Within r2SCAN+rVV10, ordered LaSe₁.₇₅S₀.₂₅ (space group P1) is found to have a pressure coefficient of the band gap dE_g/dP of -61.7 meV/GPa, a computed change in band gap per unit volumetric strain of 4.28 eV, a computed derivative of the smallest direct gap with respect to ln V of 3.39 eV and an inverse volume compressibility of 69.3 GPa.
Within r2SCAN, Ti₂Pd₂GaBi (space group I4̄2d) is found to have a pressure coefficient of the band gap dE_g/dP of 6.2 meV/GPa, a computed change in band gap per unit volumetric strain of -0.77 eV, a computed derivative of the smallest direct gap with respect to ln V of -0.77 eV and an inverse volume compressibility of 123 GPa.
Within r2SCAN, cubic perovskite SrTcO₃ is found to have a pressure coefficient of the band gap dE_g/dP of -9.5 meV/GPa, a computed change in band gap per unit volumetric strain of 1.81 eV, a computed derivative of the smallest direct gap with respect to ln V of -2.96 eV, a volume dependence of the magnetic moment, ∂ln m/∂ln V of 0.57 and an inverse volume compressibility of 191 GPa.
alpha-cristobalite GeO2 (space group P41212) was studied in r2SCAN, where its pressure coefficient of the band gap dE_g/dP equals 5.4 meV/GPa, its computed change in band gap per unit volumetric strain equals -0.11 eV, its computed derivative of the smallest direct gap with respect to ln V equals -0.11 eV and its inverse volume compressibility equals 20.4 GPa. In the lab, GeO2 (amorphous) shows a bulk modulus of 23.9 GPa.
ordered Ba₁.₅Ca₀.₅Si (space group Ibam) was studied in r2SCAN, where its pressure coefficient of the band gap dE_g/dP equals -121 meV/GPa, its computed change in band gap per unit volumetric strain equals 2.50 eV, its computed derivative of the smallest direct gap with respect to ln V equals 2.50 eV and its inverse volume compressibility equals 20.6 GPa.
C₄H₁₀CdN₆OS₂ (space group P2/c) was studied in r2SCAN+rVV10, where its pressure coefficient of the band gap dE_g/dP equals -184 meV/GPa, its computed change in band gap per unit volumetric strain equals 2.92 eV, its computed derivative of the smallest direct gap with respect to ln V equals 2.46 eV and its inverse volume compressibility equals 15.9 GPa.
Within r2SCAN, Sr3(BO3)P (space group P63/mmc) is found to have a pressure coefficient of the band gap dE_g/dP of 40.3 meV/GPa, a computed change in band gap per unit volumetric strain of -2.34 eV, a computed derivative of the smallest direct gap with respect to ln V of 0.87 eV and an inverse volume compressibility of 58.2 GPa.
Within r2SCAN+rVV10, Cs₂CeCl₆ (space group P3̄m1) is found to have a pressure coefficient of the band gap dE_g/dP of 11.6 meV/GPa, a computed change in band gap per unit volumetric strain of -0.21 eV, a computed derivative of the smallest direct gap with respect to ln V of -0.22 eV and an inverse volume compressibility of 17.8 GPa.
Fr₂AsOF₅ (space group I4mm) was studied in r2SCAN, where its pressure coefficient of the band gap dE_g/dP equals 5.6 meV/GPa, its computed change in band gap per unit volumetric strain equals -0.10 eV, its computed derivative of the smallest direct gap with respect to ln V equals -0.43 eV and its inverse volume compressibility equals 17.7 GPa.
CuSnSeF (space group P4/nmm) was studied in r2SCAN, where its pressure coefficient of the band gap dE_g/dP equals 11.4 meV/GPa, its computed change in band gap per unit volumetric strain equals -0.80 eV, its computed derivative of the smallest direct gap with respect to ln V equals -4.73 eV and its inverse volume compressibility equals 70.3 GPa.
Ti₂Fe₂CoIrAl₂ (space group P4̄m2) was studied in r2SCAN, where its pressure coefficient of the band gap dE_g/dP equals -0.5 meV/GPa, its computed change in band gap per unit volumetric strain equals 0.11 eV, its computed derivative of the smallest direct gap with respect to ln V equals 0.06 eV and its inverse volume compressibility equals 218 GPa.
BaBiAlSe₄ (space group P2₁/m) was studied in r2SCAN+rVV10, where its pressure coefficient of the band gap dE_g/dP equals -28.2 meV/GPa, its computed change in band gap per unit volumetric strain equals 0.82 eV, its computed derivative of the smallest direct gap with respect to ln V equals 2.77 eV and its inverse volume compressibility equals 29.3 GPa.
C₁₂H₁₀Cl₂N₂ (space group P1̄) was studied in r2SCAN+rVV10, where its pressure coefficient of the band gap dE_g/dP equals -72.9 meV/GPa, its computed change in band gap per unit volumetric strain equals 0.90 eV, its computed derivative of the smallest direct gap with respect to ln V equals 0.84 eV and its inverse volume compressibility equals 12.4 GPa.
cubic ZrOS was studied in r2SCAN, where its pressure coefficient of the band gap dE_g/dP equals -5.3 meV/GPa, its computed change in band gap per unit volumetric strain equals 0.76 eV, its computed derivative of the smallest direct gap with respect to ln V equals -0.31 eV and its inverse volume compressibility equals 143 GPa.
C₁₀H₈CoN₁₄ (space group C2/c) was studied in r2SCAN+rVV10, where its pressure coefficient of the band gap dE_g/dP equals -47.0 meV/GPa, its computed change in band gap per unit volumetric strain equals 0.99 eV, its computed derivative of the smallest direct gap with respect to ln V equals 0.87 eV, its volume dependence of the magnetic moment, ∂ln m/∂ln V equals -0.02 and its inverse volume compressibility equals 21.0 GPa.
BaBe₂Si₂O₇ (space group Pnma) was studied in r2SCAN, where its pressure coefficient of the band gap dE_g/dP equals 84.4 meV/GPa, its computed change in band gap per unit volumetric strain equals -7.83 eV, its computed derivative of the smallest direct gap with respect to ln V equals -7.68 eV and its inverse volume compressibility equals 92.8 GPa.